Compound & Case & Method & Remark & Result \\
\hline
hydroxylated monoclinic ZrO$_{2}$($\bar{1}$11) (4.5 bridging OH per nm²) with adsorbed HCOOH & molecular adsorption, coverage 0.75 nm⁻² & r2SCAN+rVV10 & not checked against measurements; at best metastable, as a reacted form is lower in r2SCAN+rVV10; a bond of the surface opens & adsorption energy E$_{ads}$ (negative = exothermic) -1.18 eV \\
CH$_{3}$CH$_{2}$OH adsorbed on the Cu (111) facet & - & RPBE//rev-vdW-DF2 & the same calculation in rev-vdW-DF2 missed its lab check & E$_{ads}$ (negative if bound) 0.17 eV; formation energy (gas-phase references: CH$_{4}$, H$_{2}$O, H$_{2}$) 2.10 eV \\
InMe3 adsorbed on dried amorphous SiO2, with strained, exposed Si and 1.4 free OH per nm² & molecular adsorption, coverage 0.69 nm⁻² & HSE06-D3//r2SCAN+rVV10 & the same calculation in r2SCAN+rVV10 missed its lab check; one small patch, and a learned potential made the glass; the surface is metastable, as it has a lower form; at best metastable, as a reacted form is lower in r2SCAN+rVV10 & adsorption energy E$_{ads}$ (negative = exothermic) -0.90 eV \\
Ti(C5Me5)(OMe)3 adsorbed on hydroxylated α-Al2O3(0001), with 15.3 bridging OH per nm² & molecular adsorption, coverage 0.73 nm⁻² & RPBE-D3//r2SCAN+rVV10 & not checked against measurements & adsorption energy E$_{ads}$ (negative = exothermic) -1.17 eV \\
WCl$_{5}$ on mono-F-terminated Si(100)-(2×1), both dimer atoms carrying one F each & molecular adsorption, coverage 0.85 nm⁻² & rev-vdW-DF2//r2SCAN+rVV10 & not checked against measurements & adsorption energy E$_{ads}$ (negative = exothermic) -0.51 eV \\
HfBr$_{4}$ on β-Si$_{3}$N$_{4}$(0001) (6.0 F/nm², 6.0 NH/nm²) & molecular adsorption, coverage 0.67 nm⁻² & ωB97M-V//r2SCAN+rVV10 & not checked against measurements & adsorption energy E$_{ads}$ (negative = exothermic) -0.71 eV \\
TiCl4 adsorbed on bare TiN(111), ending in Ti & coverage 1.08 per nm², intact & r2SCAN+rVV10 & this method missed its lab check; partly dissociated, with a bond stretched by over 18%; may include a change of the slab's magnetic state; the slab's magnetism is unchecked; the slab's magnetism is probably much exaggerated; at best metastable, as a reacted form is lower in r2SCAN+rVV10 & adsorption energy E$_{ads}$ (negative = exothermic) -5.65 eV \\
I(ads) on Si-precovered, Si-terminated C54-TiSi$_{2}$(111) (8.8 Si adatoms per nm²) & slab cell with a surface area of 1.36 nm² & r2SCAN+rVV10//rev-vdW-DF2 & the same calculation in rev-vdW-DF2 missed its lab check on clean surfaces & E$_{ads}$ (negative if bound) -2.30 eV; weakening of adsorption relative to the clean surface (positive if weaker) 0.15 eV \\
CpH adsorbed on Al-terminated Al3Ta(110) & - & RPBE//rev-vdW-DF2 & the same calculation in rev-vdW-DF2 missed its lab check & E$_{ads}$ (negative if bound) -0.06 eV; ΔE$_{form}$ (ref. CH$_{4}$(g) and H$_{2}$(g)) 6.44 eV \\
Al(MeCp)I2 adsorbed on Al/Sc-terminated Al3Sc(111) & - & RPBE//rev-vdW-DF2 & the same calculation in rev-vdW-DF2 missed its lab check & E$_{ads}$ (negative if bound) -0.81 eV; formation energy w.r.t. Al(s) + CH$_{4}$(g) + HI(g) + H$_{2}$(g) 4.46 eV \\
adsorbed HCOOH on clean MgO(100) & molecular adsorption, coverage 0.71 nm⁻² & rev-vdW-DF2//r2SCAN+rVV10 & at best metastable, as a reacted form is lower in r2SCAN+rVV10 & adsorption energy E$_{ads}$ (negative = exothermic) -0.38 eV \\
fluorine adatom on carbon-precovered molybdenum (110) (11.6 × 10¹⁴ C atoms/cm²) & slab cell with a surface area of 1.12 nm² & r2SCAN+rVV10//rev-vdW-DF2 & the same calculation in rev-vdW-DF2 missed its lab check on clean surfaces; the surface itself rearranges; the layer rearranges into a lower form than its reference; the search may have missed a lower arrangement of the layer; may include a further rebuilding of the surface & E$_{ads}$ (negative if bound) -5.50 eV; weakening of adsorption relative to the clean surface (positive if weaker) -0.35 eV \\
HfCp(NMe2)3 adsorbed on Ir(111), with a quarter layer of O in fcc hollows (2×2) & molecular adsorption, coverage 0.98 nm⁻² & r2SCAN+rVV10 & not checked against measurements & adsorption energy E$_{ads}$ (negative = exothermic) -2.41 eV \\
GaEt3 adsorbed on bare Si0.5Ge0.5(100), with buckled dimers (p(2×2)) & molecular adsorption, coverage 0.82 nm⁻² & RPBE-D3//r2SCAN+rVV10 & the same calculation in r2SCAN+rVV10 missed its lab check; one random arrangement of the alloy; at best metastable, as a reacted form is lower in r2SCAN+rVV10 & adsorption energy E$_{ads}$ (negative = exothermic) -0.88 eV \\
Al(CH3)3 adsorbed on Al-terminated RuAl(100) precovered with 2.5 acac per nm² & 1.61 nm² cell, acac: acetylacetonate & optB88-vdW//rev-vdW-DF2 & the same calculation in rev-vdW-DF2 missed its lab check on clean surfaces & E$_{ads}$ (negative if bound) -1.71 eV \\
CH4 adsorbed on fluorinated bixbyite Y2O3(111), with 3.1 bridging F per nm² & coverage 0.52 per nm², intact & rev-vdW-DF2//r2SCAN+rVV10 & not checked against measurements & adsorption energy E$_{ads}$ (negative = exothermic) -0.25 eV \\